Simulation summary

MoSi in P2₁3, #198 by HSE -> density of states within about 0.2 eV of the Fermi level 0.476 states/eV per atom
MoSi2-type AlCr₂, uniaxially strained by +2% along [100], zero transverse strain by LDA -> density of states within about 0.2 eV of the Fermi level 0.838 states/eV per atom, mean Fermi velocity 2.754 10⁵ m/s, energy relative to the unstrained cell 5.545 meV/atom, uniaxial stress, positive in tension 7.325 GPa
CuPdS₂ in Pmna, #53 by MS-PBEl -> density of states within about 0.2 eV of the Fermi level 0.283 states/eV per atom
GaZn₂Sc₃ in P3̄m1, #164, (0001) in-plane biaxial strain of +0.8% by GGA-PBEsol -> density of states within about 0.2 eV of the Fermi level 0.803 states/eV per atom, energy relative to the unstrained cell 1.483 meV/atom, mean in-plane stress, positive in tension 1.655 GPa
AlZr₂Si₂ in C2/c, #15 by TM -> density of states within about 0.2 eV of the Fermi level 0.462 states/eV per atom
AlLi₂Ca₃ in P4/mmm, #123 by GGA-PBEsol -> density of states within about 0.2 eV of the Fermi level 0.773 states/eV per atom, Drude plasma energy (mean over directions) 4.263 eV, Drude plasma energy (in the basal plane) 4.433 eV, Drude plasma energy (along c) 3.900 eV, resistivity times mean free path, ρλ (mean over directions) 14.95 10⁻¹⁶ Ω m², resistivity times mean free path, ρλ (in the basal plane) 13.72 10⁻¹⁶ Ω m²
Ag₂La₂O₅ in C2/m, #12, biaxially strained by -4.5% in the (100) plane, cell otherwise fixed by optB88-vdW -> density of states within about 0.2 eV of the Fermi level 0.261 states/eV per atom
Fe₂Si in P3̄m1, #164, (0001) in-plane biaxial strain of +1% by WC -> density of states within about 0.2 eV of the Fermi level 0.566 states/eV per atom, spin polarisation near the Fermi level 55.95 %, largest spin moment on one atom 2.525 μB